Computed values

PBEsol+U+V (U and V by linear response) run on SnV3O9 (Cc), element: V finished: highest PBEsol+U+V on-site magnetic moment = 0.68 Bohr magnetons
PBEsol+U+V (U and V by linear response) run on orthorhombic YVO3, element: V finished: highest PBEsol+U+V on-site magnetic moment = 1.54 Bohr magnetons